DFT results

When a molybdenum dopant on a silicon site (Mo_Si) in 3C-silicon carbide [F-43m, cubic] (q = +2, n_def = 1 × 10²⁰ cm⁻³, no scattering by free carriers) is calculated with r2SCAN + T-matrix and Boltzmann transport (remark: this method missed its lab check on dopants that give free carriers), the mean phonon-defect scattering rate at 2 THz (mass perturbation only) is 0.47 ns⁻¹, the mean phonon-defect scattering rate at 3 THz (mass perturbation only) is 3.3 ns⁻¹, the mean phonon-defect scattering rate at 4 THz (mass perturbation only) is 19 ns⁻¹, the mean phonon-defect scattering rate at 6 THz (mass perturbation only) is 320 ns⁻¹, the mean phonon-defect scattering rate at 8 THz (mass perturbation only) is 97 ns⁻¹ and the mean phonon-defect scattering rate at 12 THz (mass perturbation only) is 56 ns⁻¹.
When a niobium dopant on a gallium site (Nb_Ga) in indium gallium zinc oxide [R3m, rhombohedral] (ordered model, q = +2, n_def = 1×10²⁰ cm⁻³, without phonon-carrier scattering) is calculated with HSE06 (partly with r2SCAN force constants) + T-matrix and Boltzmann transport (remark: the same calculation in r2SCAN missed its lab check on dopants that give free carriers; the real, disordered material conducts heat much less well), the mean phonon-defect scattering rate at 0.5 THz (mass perturbation only) is 0.00059 ns⁻¹, the mean phonon-defect scattering rate at 1 THz (mass perturbation only) is 0.0095 ns⁻¹, the mean phonon-defect scattering rate at 1.5 THz (mass perturbation only) is 0.052 ns⁻¹, the mean phonon-defect scattering rate at 2 THz (mass perturbation only) is 0.17 ns⁻¹, the mean phonon-defect scattering rate at 3 THz (mass perturbation only) is 0.30 ns⁻¹ and the mean phonon-defect scattering rate at 4 THz (mass perturbation only) is 3.8 ns⁻¹.
When a bismuth atom occupying an aluminum lattice site in aluminium nitride (defect charge +2, concentration 1e20 cm⁻³, carrier-phonon scattering not included) is calculated with r2SCAN + T-matrix and Boltzmann transport (remark: this method missed its lab check on dopants that give free carriers), the mean phonon-defect scattering rate at 2 THz (mass perturbation only) is 11 ns⁻¹, the mean phonon-defect scattering rate at 3 THz (mass perturbation only) is 260 ns⁻¹, the mean phonon-defect scattering rate at 4 THz (mass perturbation only) is 450 ns⁻¹, the mean phonon-defect scattering rate at 6 THz (mass perturbation only) is 81 ns⁻¹, the mean phonon-defect scattering rate at 8 THz (mass perturbation only) is 56 ns⁻¹ and the mean phonon-defect scattering rate at 12 THz (mass perturbation only) is 77 ns⁻¹.
We ran PBEsol (partly with r2SCAN force constants) + T-matrix and Boltzmann transport on an indium dopant on a gallium site (In_Ga) in monoclinic gallium oxide (octahedral Ga site, neutral charge state, defect concentration 1 × 10²⁰ cm⁻³) (remark: the same calculation in r2SCAN missed its lab check) and found that its mean phonon-defect scattering rate at 1.5 THz (mass perturbation only) is 0.25 ns⁻¹, its mean phonon-defect scattering rate at 2 THz (mass perturbation only) is 1.2 ns⁻¹, its mean phonon-defect scattering rate at 3 THz (mass perturbation only) is 12 ns⁻¹, its mean phonon-defect scattering rate at 4 THz (mass perturbation only) is 22 ns⁻¹ and its mean phonon-defect scattering rate at 6 THz (mass perturbation only) is 10 ns⁻¹.